According to G0W0@r2SCAN (with r2SCAN's spin-orbit coupling added), monoclinic Mo₃BaO₁₀ (P2₁/c) has a theoretical spin-orbit-corrected G0W0 minimum direct gap of 4.25 eV and a theoretical G₀W₀+SOC gap difference E_g(direct) − E_g(fundamental) of 0.03 eV. At the G0W0@r2SCAN (with r2SCAN's spin-orbit coupling added) level, orthorhombic PdNa₂O₂ (Immm) shows a theoretical spin-orbit-corrected G0W0 minimum direct gap of 3.96 eV and a theoretical G₀W₀+SOC gap difference E_g(direct) − E_g(fundamental) of 0.56 eV. According to G0W0@r2SCAN (with r2SCAN's spin-orbit coupling added), CdIn2SiAs4 (I-42m) has a theoretical spin-orbit-corrected G0W0 minimum direct gap of 0.92 eV and a theoretical G₀W₀+SOC gap difference E_g(direct) − E_g(fundamental) of 0.00 eV. At the G0W0@r2SCAN (with r2SCAN's spin-orbit coupling added) level, Ga2AlN3 (Imm2) shows a theoretical spin-orbit-corrected G0W0 minimum direct gap of 4.19 eV and a theoretical G₀W₀+SOC gap difference E_g(direct) − E_g(fundamental) of 0.00 eV. According to G0W0@r2SCAN (with r2SCAN's spin-orbit coupling added), monoclinic Zn₂Cd₂TeSe₃ (C2) has a theoretical spin-orbit-corrected G0W0 minimum direct gap of 1.79 eV and a theoretical G₀W₀+SOC gap difference E_g(direct) − E_g(fundamental) of 0.00 eV. At the G0W0@r2SCAN (with r2SCAN's spin-orbit coupling added) level, tetragonal Ba₆Ga₂O₁₀ (I4/m) shows a theoretical spin-orbit-corrected G0W0 minimum direct gap of 4.77 eV and a theoretical G₀W₀+SOC gap difference E_g(direct) − E_g(fundamental) of 0.09 eV. According to G0W0@r2SCAN (with r2SCAN's spin-orbit coupling added), rhombohedral AlAsO₃ (R-3) has a theoretical spin-orbit-corrected G0W0 minimum direct gap of 6.94 eV and a theoretical G₀W₀+SOC gap difference E_g(direct) − E_g(fundamental) of 0.46 eV. At the G0W0@r2SCAN (with r2SCAN's spin-orbit coupling added) level, tetragonal HgAg₂SiTe₄ (I-42m) shows a theoretical spin-orbit-corrected G0W0 minimum direct gap of 0.43 eV and a theoretical G₀W₀+SOC gap difference E_g(direct) − E_g(fundamental) of 0.00 eV. According to G0W0@r2SCAN (with r2SCAN's spin-orbit coupling added), hexagonal Ga₂CaP₂ (P6₃/mmc) has a theoretical spin-orbit-corrected G0W0 minimum direct gap of 1.68 eV and a theoretical G₀W₀+SOC gap difference E_g(direct) − E_g(fundamental) of 0.66 eV. At the G0W0@r2SCAN (with r2SCAN's spin-orbit coupling added) level, AgAsS2 (R-3) shows a theoretical spin-orbit-corrected G0W0 minimum direct gap of 2.36 eV and a theoretical G₀W₀+SOC gap difference E_g(direct) − E_g(fundamental) of 0.20 eV. At the G0W0@r2SCAN (with r2SCAN's spin-orbit coupling added) level, tetragonal SnGa₄Sb₂Te (I-42m) shows a theoretical spin-orbit-corrected G0W0 minimum direct gap of 0.54 eV and a theoretical G₀W₀+SOC gap difference E_g(direct) − E_g(fundamental) of 0.00 eV. According to G0W0@r2SCAN (with r2SCAN's spin-orbit coupling added), tetragonal GaZn₂PN₄ (I-4) has a theoretical spin-orbit-corrected G0W0 minimum direct gap of 4.67 eV and a theoretical G₀W₀+SOC gap difference E_g(direct) − E_g(fundamental) of 0.55 eV. According to G0W0@r2SCAN (with r2SCAN's spin-orbit coupling added), BaS3 (P-421m) has a theoretical spin-orbit-corrected G0W0 minimum direct gap of 3.04 eV and a theoretical G₀W₀+SOC gap difference E_g(direct) − E_g(fundamental) of 0.03 eV. At the G0W0@r2SCAN (with r2SCAN's spin-orbit coupling added) level, trigonal Sn₃BaO₄ (P-3m1) shows a theoretical spin-orbit-corrected G0W0 minimum direct gap of 2.80 eV and a theoretical G₀W₀+SOC gap difference E_g(direct) − E_g(fundamental) of 0.14 eV. At the G0W0@r2SCAN (with r2SCAN's spin-orbit coupling added) level, orthorhombic SbSeI (Pnma) shows a theoretical spin-orbit-corrected G0W0 minimum direct gap of 2.06 eV and a theoretical G₀W₀+SOC gap difference E_g(direct) − E_g(fundamental) of 0.03 eV. According to G0W0@r2SCAN (with r2SCAN's spin-orbit coupling added), orthorhombic AlInZnO₄ (Cmcm) has a theoretical spin-orbit-corrected G0W0 minimum direct gap of 4.22 eV and a theoretical G₀W₀+SOC gap difference E_g(direct) − E_g(fundamental) of 0.18 eV. According to G0W0@r2SCAN (with r2SCAN's spin-orbit coupling added), Sr3Ga3N5 (P-1) has a theoretical spin-orbit-corrected G0W0 minimum direct gap of 2.76 eV and a theoretical G₀W₀+SOC gap difference E_g(direct) − E_g(fundamental) of 0.00 eV. According to G0W0@r2SCAN (with r2SCAN's spin-orbit coupling added), orthorhombic VAsO₄ (Pbcn) has a theoretical spin-orbit-corrected G0W0 minimum direct gap of 4.51 eV and a theoretical G₀W₀+SOC gap difference E_g(direct) − E_g(fundamental) of 0.06 eV. According to G0W0@r2SCAN (with r2SCAN's spin-orbit coupling added), BiInTe (Pnma) has a theoretical spin-orbit-corrected G0W0 minimum direct gap of 0.54 eV and a theoretical G₀W₀+SOC gap difference E_g(direct) − E_g(fundamental) of 0.03 eV. At the G0W0@r2SCAN (with r2SCAN's spin-orbit coupling added) level, Rh2O3 (Pbcn) shows a theoretical spin-orbit-corrected G0W0 minimum direct gap of 1.50 eV and a theoretical G₀W₀+SOC gap difference E_g(direct) − E_g(fundamental) of 0.01 eV. At the G0W0@r2SCAN (with r2SCAN's spin-orbit coupling added) level, hexagonal Ba₃Te₂O₉ (P6₃/mmc) shows a theoretical spin-orbit-corrected G0W0 minimum direct gap of 5.34 eV and a theoretical G₀W₀+SOC gap difference E_g(direct) − E_g(fundamental) of 0.00 eV. According to G0W0@r2SCAN (with r2SCAN's spin-orbit coupling added), orthorhombic perovskite PbSrO₃ has a theoretical spin-orbit-corrected G0W0 minimum direct gap of 1.56 eV and a theoretical G₀W₀+SOC gap difference E_g(direct) − E_g(fundamental) of 0.00 eV. At the G0W0@r2SCAN (with r2SCAN's spin-orbit coupling added) level, rhombohedral SnMgO₃ (R3c) shows a theoretical spin-orbit-corrected G0W0 minimum direct gap of 4.99 eV and a theoretical G₀W₀+SOC gap difference E_g(direct) − E_g(fundamental) of 0.12 eV. At the G0W0@r2SCAN (with r2SCAN's spin-orbit coupling added) level, tetragonal HgMgTe₂ (I-42d) shows a theoretical spin-orbit-corrected G0W0 minimum direct gap of 1.61 eV and a theoretical G₀W₀+SOC gap difference E_g(direct) − E_g(fundamental) of 0.00 eV. According to G0W0@r2SCAN (with r2SCAN's spin-orbit coupling added), LaAsSe4 (P-1) has a theoretical spin-orbit-corrected G0W0 minimum direct gap of 1.36 eV and a theoretical G₀W₀+SOC gap difference E_g(direct) − E_g(fundamental) of 0.03 eV. According to G0W0@r2SCAN (with r2SCAN's spin-orbit coupling added), tetragonal InZn₂AgTe₄ (I-42m) has a theoretical spin-orbit-corrected G0W0 minimum direct gap of 1.40 eV and a theoretical G₀W₀+SOC gap difference E_g(direct) − E_g(fundamental) of 0.00 eV. According to G0W0@r2SCAN (with r2SCAN's spin-orbit coupling added), trigonal Bi₂Sr₂S₅ (P-3m1) has a theoretical spin-orbit-corrected G0W0 minimum direct gap of 1.33 eV and a theoretical G₀W₀+SOC gap difference E_g(direct) − E_g(fundamental) of 0.00 eV. At the G0W0@r2SCAN (with r2SCAN's spin-orbit coupling added) level, orthorhombic GaLiK₂As₂ (Cmce) shows a theoretical spin-orbit-corrected G0W0 minimum direct gap of 1.90 eV and a theoretical G₀W₀+SOC gap difference E_g(direct) − E_g(fundamental) of 0.03 eV. According to G0W0@r2SCAN (with r2SCAN's spin-orbit coupling added), orthorhombic ZnMg₂O₃ (Cmc2₁) has a theoretical spin-orbit-corrected G0W0 minimum direct gap of 5.35 eV and a theoretical G₀W₀+SOC gap difference E_g(direct) − E_g(fundamental) of 0.00 eV. According to G0W0@r2SCAN (with r2SCAN's spin-orbit coupling added), trigonal Zn₂SrAs₂ (P-3m1) has a theoretical spin-orbit-corrected G0W0 minimum direct gap of 1.20 eV and a theoretical G₀W₀+SOC gap difference E_g(direct) − E_g(fundamental) of 0.00 eV. At the G0W0@r2SCAN (with r2SCAN's spin-orbit coupling added) level, monoclinic ScBiCa₂O₆ (P2₁/c) shows a theoretical spin-orbit-corrected G0W0 minimum direct gap of 4.43 eV and a theoretical G₀W₀+SOC gap difference E_g(direct) − E_g(fundamental) of 0.11 eV. According to G0W0@r2SCAN (with r2SCAN's spin-orbit coupling added), α-MoNa₂O₄ has a theoretical spin-orbit-corrected G0W0 minimum direct gap of 7.50 eV and a theoretical G₀W₀+SOC gap difference E_g(direct) − E_g(fundamental) of 0.01 eV.